According to HSE12, Ca2Ir2O7 (I41/amd) has a density of states within about 0.4 eV of the Fermi energy of 0.313 states/eV per atom.

According to DFT-PBEsol, NiTeO2 (R-3m) has a density of states within about 0.4 eV of the Fermi energy of 0.550 states/eV per atom and a largest atomic spin magnetic moment of 1.249 Bohr magnetons.

At the DFT-PBEsol level, W3S7O2 (Cmmm) shows a density of states within about 0.4 eV of the Fermi energy of 0.552 states/eV per atom.

At the HISS level, a neutral vacant Te site (site 1 of 4) in TiPt3Te8 (P-3m1) (36-atom simulation cell) shows a density of states within about 0.4 eV of the Fermi energy of 0.316 states/eV per atom.

At the rev-vdW-DF2 level, SrPt6Ga4 (P-6m2) shows a density of states within about 0.4 eV of the Fermi energy of 0.366 states/eV per atom.

At the DFT-r2SCAN level, Ta substituting for Rh in NbRh3 (Pm-3m) (16.7% Ta) shows a density of states within about 0.4 eV of the Fermi energy of 0.626 states/eV per atom.

At the N12 level, a neutral Ru antisite on the Rh site in RuRhPt6 (P4/mmm) (32-atom simulation cell) shows a density of states within about 0.4 eV of the Fermi energy of 1.542 states/eV per atom.

At the LAK level, ordered AlAs0.125P0.375Sb0.5 (R-3m) shows a density of states within about 0.4 eV of the Fermi energy of 0.316 states/eV per atom.

At the DFT-PBEsol level, Zr4Au3In (P4/mmm) shows a density of states within about 0.4 eV of the Fermi energy of 0.924 states/eV per atom.

According to PBEsol+SOC, MgFe3C (Pm-3m) has a density of states within about 0.4 eV of the Fermi energy of 0.863 states/eV per atom, a largest atomic spin magnetic moment of 1.424 Bohr magnetons and a maximum magnitude of the site-projected orbital moment of 0.078 Bohr magnetons.

According to HSE06+D3(BJ), the neutral H interstitial in ordered Hf0.2Ti0.8Se1.6Te0.4 (P-3m1) (45-atom simulation cell) has a density of states within about 0.4 eV of the Fermi energy of 0.218 states/eV per atom.

According to DFT-PBEsol, a Hg atom occupying a Ga lattice site (11-fold site) in TiIrGa5 (P4/mmm) (1 out of 20) has a density of states within about 0.4 eV of the Fermi energy of 0.409 states/eV per atom.

At the r²SCAN+SOC level, a neutral Ba antisite on the Ca site in BaCaSb (P4/nmm) (24-atom simulation cell) shows a density of states within about 0.4 eV of the Fermi energy of 1.103 states/eV per atom.

At the DFT-r2SCAN level, a Ga atom occupying a Si lattice site in YRe4Si2 (P42/mnm) (1 out of 8) shows a density of states within about 0.4 eV of the Fermi energy of 0.435 states/eV per atom.

According to DFT-HSE06, Hf3NbC4 (Cmmm) has a density of states within about 0.4 eV of the Fermi energy of 0.175 states/eV per atom.

According to DFT-HSE06, a Ge atom occupying an Au lattice site in tetra-auricupride (AuCu) (Ge doping level: 25%) has a density of states within about 0.4 eV of the Fermi energy of 0.243 states/eV per atom.